Calculated properties

## bare Cu(110) slab, reaction Ru(tmm)(CO)3 → Ru(tmm)(CO)2* + CO* (Ru(tmm)(CO)3 = tricarbonyl(trimethylenemethane)ruthenium) at a full inhibitor layer of aniline (bound by aniline → C6H6N* + ½ H2; 3.7 per nm²), less one molecule per cell,, 1.08 nm² periodic slab, gas held at 10 Pa
transition-state theory on optB88-vdW//r²SCAN+rVV10 results
remark: not checked against measurements; the inhibitors move aside, over an unknown barrier; the top may be a constrained point on the way into the layer; with estimated vibrations
Arrhenius activation energy of the reaction from the adsorbed state (250 °C): 0.89 eV
log10 of the rate constant of the reaction from the adsorbed state in s⁻¹ (250 °C): 3.9
log10 of the reverse rate constant in s⁻¹ (250 °C): 8.4
log10 of the forward rate per site in s⁻¹, ignoring the reverse reaction (250 °C): -2.3

## a-HfO2 with a surface OH coverage of 6.7 per nm², H2O adsorbed on a full inhibitor layer of HCOOH (bound by HCOOH + OH* → CHO2* + H2O; 6.7 per nm²), 1.19 nm² periodic slab, gas held at 10 Pa
transition-state theory on ωB97M-V//r²SCAN+rVV10 results
remark: r2SCAN+rVV10 missed its lab check on layers' densities and losses; one patch of a glass that a learned potential made
log10 of the equilibrium fractional coverage by the intact molecule, ignoring reactions (250 °C): -6.0

## bare W(110), reaction HfCl4 → HfCl3* + Cl* at a full inhibitor layer of pinacolborane (bound by HBpin → BC6H12O2* + ½ H2; 2.7 per nm²), 1.48 nm² cell
r²SCAN+rVV10 results
remark: not checked against measurements; the inhibitors move aside, over an unknown barrier
reaction energy (from the separated reactants to the adsorbed products): -0.58 eV

## wurtzite-type CoO(0001) surface with a bridging OH coverage of 5.7 nm⁻² (model of the native oxide of Co), reaction O-H* + MoO2Cl2 → O-MoO2Cl* + HCl at a full inhibitor layer of butylphosphonic acid (bound by BuPO3H2 → PC4H10O3* + H*; 2.8 per nm²), 1.40 nm² periodic slab, gas held at 10 Pa
transition-state theory on r²SCAN+rVV10 results
remark: not checked against measurements; an unconfirmed saddle; its electronic state is in doubt; with estimated vibrations
Arrhenius activation energy of the reaction from the adsorbed state (400 °C): 0.89 eV
log10 of the prefactor of the reaction from the adsorbed state in s⁻¹ (400 °C): 13.2
log10 of the rate constant of the reaction from the adsorbed state in s⁻¹ (400 °C): 6.6
log10 of the reaction probability per collision (400 °C): -3.8

## bare Cu(111) versus methylated amorphous SiO2 (SiOCH model) with 2.8 Si-CH3 per nm² and 1.4 OH per nm², initial uptake of (tert-butylimido)tris(dimethylamido)tantalum with no inhibitor, partial pressure of the precursor: 10 Pa
transition-state theory on optB88-vdW//r²SCAN+rVV10 (no better than guessing on published processes) results
remark: r2SCAN+rVV10 missed its lab check on sticking probabilities; first steps on ideal surfaces, not a film's selectivity; one patch of a glass that a learned potential made; the limits are for a further step that takes 1 s or no time; the slab may have a lower form; this approach missed its lab check on selectivity; uptake on Cu(111) may be too high; uptake on SiOCH may be too high
lower limit of log10 of the uptake rate on Cu(111) over that on SiOCH (250 °C): -2.2
lower limit of log10 of the uptake rate on Cu(111) over that on SiOCH (350 °C): -3.2
upper limit of log10 of the uptake rate on Cu(111) over that on SiOCH (250 °C): -0.7
upper limit of log10 of the uptake rate on Cu(111) over that on SiOCH (350 °C): -2.0

## bare Mo(110) slab, reaction [C6H5N]H* + Si(NCO)4 → [C6H5N]Si(NCO)3* + HNCO at a full inhibitor layer of aniline (bound by aniline → C6H6N* + ½ H2; 2.6 per nm²), supercell area of 1.54 nm²
r²SCAN+rVV10 results
remark: not checked against measurements
reaction energy (from the separated reactants to the adsorbed products): 0.41 eV
reaction energy (from the separated reactants to the separated products): 0.10 eV

## clean TiN (100) facet, inhibitor layer of (dimethylamino)dimethyl(octyl)silane (bound by SiMe2(nOct)(NMe2) → SiC12H28N* + ½ H2), surface cell area 1.78 nm², 0.6 molecules nm⁻²
r²SCAN+rVV10 results
remark: this layer may not form
mean length of the C-Ti bonds to the surface: 2.25 Å
mean length of the N-Ti bonds to the surface: 2.41 Å
mean Bader charge of a molecule's largest adsorbed fragment: -0.66 e
change in the cell's dipole moment from the uninhibited surface (positive if its positive end points outward): 0.23 e Å

## methylated a-SiO2 slab modeling SiOCH, bearing 2.8 Si-CH3 groups and 1.4 OH groups per nm², reaction O-H* + Ir(MeCp)(chd) → O-Ir(chd)* + MeCpH (Ir(MeCp)(chd) = (1,3-cyclohexadiene)(methylcyclopentadienyl)iridium), 1.45 nm² periodic slab, gas held at 10 Pa
transition-state theory on r²SCAN+rVV10 results
remark: this method missed its lab check on sticking probabilities; one patch of a glass that a learned potential made; the slab may have a lower form
log10 of the net rate per site in s⁻¹, ignoring competing reactions (150 °C): -12.3
log10 of the net rate per site in s⁻¹, ignoring competing reactions (250 °C): -9.2
log10 of the net rate per site in s⁻¹, ignoring competing reactions (350 °C): -7.4
log10 of the net rate per site in s⁻¹, ignoring competing reactions (450 °C): -6.3

## bare Ir(111) slab, reaction MoO2Cl2 → MoO2Cl* + Cl* at a full inhibitor layer of butanethiol (bound by BuSH → C4H9S* + ½ H2; 5.7 per nm²), less one molecule per cell,, 1.59 nm² periodic slab, gas held at 10 Pa
transition-state theory on rev-vdW-DF2//r²SCAN+rVV10 results
remark: not checked against measurements; from a constrained structure, not a true saddle; the top may be a constrained point on the way into the layer; with estimated vibrations
log10 of the reverse rate constant in s⁻¹ (400 °C): 3.2

## (0001) face of ruthenium with atomic oxygen adsorbed in one of every four hcp hollows (2×2 periodicity), reaction HfCp(NMe2)3 → Hf(C5H5)(NMe2)2* + NMe2* (HfCp(NMe2)3 = (cyclopentadienyl)tris(dimethylamido)hafnium), 1.01 nm² periodic slab, gas held at 10 Pa
transition-state theory on rev-vdW-DF2//r²SCAN+rVV10 results
remark: this method missed its lab check on sticking probabilities; crowded by its periodic images; the adsorbed molecule has a nearly broken bond
log10 of the rate constant of the reaction from the adsorbed state in s⁻¹ (250 °C): 9.8

## hydroxylated monoclinic ZrO2 (-111) surface with a bridging OH density of 4.5 nm⁻², reaction O-H* + Ru(cymene)(chd) → O-Ru(chd)(cymene·H)* (Ru(cymene)(chd) = (1,3-cyclohexadiene)(p-cymene)ruthenium), 1.33 nm² periodic slab, gas held at 10 Pa
transition-state theory on HSE06-D3(BJ)//r²SCAN+rVV10 results
remark: r2SCAN+rVV10 missed its lab check on sticking probabilities; a lower path may exist; the product can fall back, so it assumes a further step that takes 1 s; with estimated vibrations
log10 of the net rate per site in s⁻¹, ignoring competing reactions (150 °C): -18.2
log10 of the net rate per site in s⁻¹, ignoring competing reactions (250 °C): -16.3
log10 of the net rate per site in s⁻¹, ignoring competing reactions (350 °C): -16.2
log10 of the net rate per site in s⁻¹, ignoring competing reactions (450 °C): -16.0

## uncovered cubic TaN(100) in a distorted form, reaction [C5H4N]* + HfCl4 → Cl* + [C5H4N]HfCl3* at a full inhibitor layer of pyridine (bound by pyridine → C5H4N* + ½ H2; 5.2 per nm²), 1.54 nm² periodic slab, gas held at 10 Pa
transition-state theory on rev-vdW-DF2//r²SCAN+rVV10 results
remark: not checked against measurements; from a constrained structure, not a true saddle; its electronic state is in doubt; the ideal slab's distortion is peculiar to this cell; the reference layer relaxed to a lower form; with estimated vibrations
log10 of the rate constant of the reaction from the adsorbed state in s⁻¹ (250 °C): -29.6